Simulation summary

HfSc2Mg [#123] by MACE-MPA-0 (machine-learned potential) → softest optical mode frequency at q = 0 (negative if unstable) 129.0 cm⁻¹
CaIn2SnO6 [R3] by r2SCAN → atomic volume 13.0 Å3/atom